DFT results

Crystal & Symmetry & System & observed & Functional & Remark & Result \\
\hline
VMoS4 & Amm2 & - & - & rVV10 & - & electronic DOS in a window of about ±0.2 eV centered on the Fermi energy 0.560 states/eV per atom \\
Al$_4$SbN$_3$ & P2$_1$ & - & - & HSE06 & - & cell volume per atom 14.3 Å3/atom \\
VNi & P21/m & +0.8% uniaxial strain along [010] & - & HSE12s & without LO-TO splitting & ω$_{max}$(Γ) 301 cm⁻¹ \\
AlInS$_3$ & C2/m & - & - & HSE06+D3(BJ) & - & computed energy band gap 2.49 eV \\
PbCuRh$_2$ & Fm$\bar{3}$m & - & - & PBEsol & - & cell volume per atom 15.1 Å3/atom \\
α-cristobalite SiO$_2$ & P4$_1$2$_1$2 & ε$_{biax}$ = +1% in the (001) plane & unstrained SiO2 (hexagonal, P3121): band gap 8.9 eV (direct) & evGW0@PBEsol & - & computed energy band gap 8.97 eV \\
Te & P3$_1$21 & - & shear modulus 15.4 GPa, Young's modulus 43 GPa (trigonal), C11 32.7 GPa (trigonal, single crystal, constant electric field), C12 9 GPa (single crystal, 293 K, ultrasonic), C13 24.9 GPa (trigonal, single crystal, 298 K), C33 70.8 GPa (trigonal, single crystal, 298 K) & PBEsol & - & G$_{VRH}$ 23.31 GPa; Young's modulus (Voigt–Reuss–Hill average) 57.58 GPa; elastic modulus C$_{11}$ 53.23 GPa; elastic modulus C$_{12}$ 12.93 GPa; elastic modulus C$_{13}$ 33.45 GPa; elastic modulus C$_{33}$ 87.90 GPa \\
Al$_2$Ga$_3$Sc & P$\bar{3}$m1 & - & - & MACE-MPA-0 (machine-learned potential) & doubtful: it relaxed to a cell whose proportions differ from the given one's by over 8% & cell volume per atom 17.6 Å3/atom \\